Computed values

DFT (PBEsol) run on Ga2NP [P3m1], Cu_i^{0}, 36-atom supercell finished: density of states within about 0.4 eV of the Fermi level = 0.082 states/eV per atom
DFT (LDA) run on L10 NiZn, Fe_Ni, 6.25% Fe doping finished: density of states within about 0.4 eV of the Fermi level = 0.446 states/eV per atom, spin polarisation near the Fermi level = -18.51 %, net spin moment of the cell = 1.817 μB, largest spin moment on one atom = 1.987 μB